With HSE, we obtain for Co2RhRb2S4(110) surface (space group #69) (4.9 Å film) an electron affinity (EA) of 2.07 eV.

Calculations on the (110) surface of Hf2ZnIn (space group P4/mmm) (10.7 Å film) with LDA yield a density of electronic states g(E) within roughly 0.2 eV on either side of the Fermi level of 1.056 states/eV per atom.

With HSE, we obtain for Pt8Y3Ca (space group #156) a density of electronic states g(E) within roughly 0.4 eV on either side of the Fermi level of 0.446 states/eV per atom.

With GGA-PBEsol, we obtain for GaAgMgCa (space group #216) a mean atomic volume of 20.6 Å^3/atom.

Calculations on a neutral Si vacancy (site 2 of 6) in Si8CGe7 (space group #25) (32-atom cell) with r²SCAN yield a mean outward NN displacement Δr around the defect of -0.208 Å and a largest displacement of a host atom of 0.526 Å.

Calculations on RhNi3Se8 (space group P-3m1) with HSE06+D3(BJ) yield a density of electronic states g(E) within roughly 0.4 eV on either side of the Fermi level of 0.206 states/eV per atom.

Calculations on alpha-gallium sesquioxide (space group #167) with GGA-PBEsol yield an E_form of -1.93 eV atom⁻¹. In the lab, Ga2O3 (C2/m) shows a formation enthalpy of -1089 kJ/mol, or -2.257 eV/atom (298.15 K).

With HSE, we obtain for a neutral Si vacancy (site 4 of 8) in Zr3Ti4NiSi8 (space group Pm) (32-atom cell, from the pure elements) (remark: doubtful: it includes the strain energy of another functional's geometry) a defect formation enthalpy ΔHf of 2.86 eV.

Calculations on the (100) surface of CaRh2Ge2 (space group I4/mmm) (4.1 Å film) with HSE (remark: doubtful: it includes the strain energy of another functional's geometry) yield a surface energy γ of 1.51 J/m2.

With r2SCAN-L, we obtain for MnYLaKO5 (space group #44) (remark: doubtful: it includes the strain energy of another functional's geometry) an energy relative to the composition-weighted average of KY2MnO5 and KLa2MnO5 in their Immm forms of 11.48 meV per atom.

With r²SCAN, we obtain for the (110) surface of SrAuAg (space group Pnma) (6.0 Å film) a surface energy γ of 0.83 J/m2.

Calculations on Zr incorporated on the La sublattice in Cu4Rh2La (space group #139) (1 in 4) with vdW-DF-C09 (remark: doubtful: it includes the strain energy of another functional's geometry) yield a ΔE_sub of 0.57 eV.